First-principles data

transition-state theory on optB88-vdW//r²SCAN+rVV10 predicts that Mo(CO)6 adsorbed on a full inhibitor layer of isopropanol (bound by iPrOH → C3H7O* + ½ H2; 3.9 per nm²), less one molecule per cell, on bare Mo(110) surface (1.54 nm² supercell) (remark: not checked against measurements; with estimated vibrations) has a log10 of the first-order rate constant for molecular desorption in s⁻¹ at 150 °C of 11.8.
transition-state theory on ωB97M-V//r²SCAN+rVV10 gives PH3 adsorbed on hydrogen-passivated Si0.5Ge0.5(100)-(2×1) surface with a single H on every dimer atom (1.22 nm² supercell) (remark: not checked against measurements; one random arrangement of the alloy) a log10 of the first-order rate constant for molecular desorption in s⁻¹ at 150 °C of 11.9, a log10 of the first-order rate constant for molecular desorption in s⁻¹ at 250 °C of 12.4, a log10 of the first-order rate constant for molecular desorption in s⁻¹ at 350 °C of 12.6 and a log10 of the first-order rate constant for molecular desorption in s⁻¹ at 450 °C of 12.8.
transition-state theory on optB88-vdW//r²SCAN+rVV10 predicts that HfCl4 adsorbed on a full inhibitor layer of butanoic acid (bound by nPrCOOH → C4H7O2* + ½ H2; 6.3 per nm²) on bare Ru(0001) (1.57 nm² cell) (remark: not checked against measurements; with estimated vibrations) has a log10 of the first-order rate constant for molecular desorption in s⁻¹ at 150 °C of 12.4.
transition-state theory on HSE06-D3(BJ)//r²SCAN+rVV10 gives tetrakis(dimethylamido)hafnium adsorbed on a full inhibitor layer of acetic acid (bound by AcOH + OH* → C2H3O2* + H2O; 3.4 per nm²) on amorphous SiO2 with 4.1 OH per nm² (1.45 nm² cell) (remark: not checked against measurements; one patch of a glass that a learned potential made; the slab has a lower form; with estimated vibrations) a log10 of the first-order rate constant for molecular desorption in s⁻¹ at 150 °C of 12.1.
transition-state theory on optB88-vdW//r²SCAN+rVV10 gives (cyclopentadienyl)tris(dimethylamido)hafnium adsorbed on a full inhibitor layer of trichloro(propyl)silane (bound by Si(nPr)Cl3 + H* → SiC3H7Cl2* + HCl; 2.6 per nm²), less one molecule per cell, on amorphous Si3N4 with 4.3 NH2 and 4.3 NH per nm² (1.16 nm² cell) (remark: not checked against measurements; one patch of a glass that a learned potential made; the slab has a lower form; with estimated vibrations) a log10 of the first-order rate constant for molecular desorption in s⁻¹ at 150 °C of 8.7, a log10 of the first-order rate constant for molecular desorption in s⁻¹ at 250 °C of 10.7 and a log10 of the first-order rate constant for molecular desorption in s⁻¹ at 350 °C of 12.0.
transition-state theory on r²SCAN+rVV10 predicts that (cyclopentadienyl)tris(dimethylamido)hafnium adsorbed on a full inhibitor layer of butanal (bound by butanal → C4H7O* + ½ H2; 4.0 per nm²) on bare W(110) (1.48 nm² cell) (remark: not checked against measurements; with estimated vibrations) has a log10 of the first-order rate constant for molecular desorption in s⁻¹ at 150 °C of 12.1.
transition-state theory on r²SCAN+rVV10 gives (dimethylamino)trimethylsilane adsorbed on NH2/H-terminated Si(100)-(2×1) (one of each per dimer, all NH2 on the same side of the dimer row) (1.18 nm² supercell) (remark: not checked against measurements) a log10 of the first-order rate constant for molecular desorption in s⁻¹ at 150 °C of 12.0.
transition-state theory on rev-vdW-DF2//r²SCAN+rVV10 gives MoOCl4 adsorbed on 4H-SiC(0001), with one OH on each top Si atom (0.98 nm² cell) (remark: not checked against measurements; an electron probably moves on adsorption; on the hexagonally stacked one of this polytype's two terraces) a log10 of the first-order rate constant for molecular desorption in s⁻¹ at 150 °C of 12.3.
transition-state theory on optB88-vdW//r²SCAN+rVV10 predicts that MoO2Cl2 adsorbed on a full inhibitor layer of hexafluoroacetylacetone (enol) (bound by Hhfac + OH* → C5HO2F6* + H2O; 2.7 per nm²) on amorphous Al2O3 with 7.2 OH per nm² (1.11 nm² cell) (remark: not checked against measurements; one patch of a glass that a learned potential made; the slab has a lower form; with estimated vibrations) has a log10 of the first-order rate constant for molecular desorption in s⁻¹ at 250 °C of 12.2.
transition-state theory on rev-vdW-DF2//r²SCAN+rVV10 gives bis(ethylcyclopentadienyl)ruthenium adsorbed on a full inhibitor layer of pyridine (bound by pyridine → C5H4N* + ½ H2; 4.5 per nm²) on bare TiN(100) (1.78 nm² cell) (remark: not checked against measurements; with estimated vibrations) a log10 of the first-order rate constant for molecular desorption in s⁻¹ at 150 °C of 12.4.
transition-state theory on rev-vdW-DF2//r²SCAN+rVV10 predicts that tricarbonyl(1,3-cyclohexadiene)ruthenium adsorbed on bare Cu(111) (0.88 nm² cell) (remark: this method missed its lab check on desorption; a lower, reacted state exists) has a log10 of the first-order rate constant for molecular desorption in s⁻¹ at 150 °C of 11.9.
transition-state theory on HSE06-D3(BJ)//r²SCAN+rVV10 predicts that H2 adsorbed on a full inhibitor layer of (dimethylamino)trimethylsilane (bound by SiMe3(NMe2) + H* → SiC3H9* + C2H7N; 3.0 per nm²) on hydroxylated m-ZrO2(-111) surface (4.5 bridging OH/nm²) (1.33 nm² supercell) (remark: r2SCAN+rVV10 missed its lab check on layers' densities and losses) has a log10 of the first-order rate constant for molecular desorption in s⁻¹ at 150 °C of 11.3, a log10 of the first-order rate constant for molecular desorption in s⁻¹ at 250 °C of 11.2, a log10 of the first-order rate constant for molecular desorption in s⁻¹ at 350 °C of 11.2 and a log10 of the first-order rate constant for molecular desorption in s⁻¹ at 450 °C of 11.1.
transition-state theory on rev-vdW-DF2//r²SCAN+rVV10 gives tetrakis(dimethylamido)hafnium adsorbed on a full inhibitor layer of butanethiol (bound by BuSH → C4H9S* + ½ H2; 5.4 per nm²), less one molecule per cell, on bare Pt(111) surface (1.67 nm² supercell) (remark: not checked against measurements; with estimated vibrations) a log10 of the first-order rate constant for molecular desorption in s⁻¹ at 150 °C of 12.2.
transition-state theory on rev-vdW-DF2//r²SCAN+rVV10 gives tetrakis(dimethylamido)hafnium adsorbed on a full inhibitor layer of aniline (bound by aniline + OH* → C6H6N* + H2O; 4.2 per nm²) on amorphous HfO2 with 6.7 OH/nm² (1.19 nm² supercell) (remark: not checked against measurements; one patch of a glass that a learned potential made; with estimated vibrations) a log10 of the first-order rate constant for molecular desorption in s⁻¹ at 150 °C of 12.9.
transition-state theory on optB88-vdW//r²SCAN+rVV10 predicts that tricarbonyl(trimethylenemethane)ruthenium adsorbed on a full inhibitor layer of acetic acid (bound by AcOH → C2H3O2* + H*; 3.2 per nm²), less one molecule per cell, on bare (001) face of TiSi2 in the C54 structure (Strukturbericht notation) (1.57 nm² supercell) (remark: not checked against measurements; its electronic state is in doubt; the slab has a lower form; with estimated vibrations) has a log10 of the first-order rate constant for molecular desorption in s⁻¹ at 150 °C of 10.6 and a log10 of the first-order rate constant for molecular desorption in s⁻¹ at 250 °C of 12.3.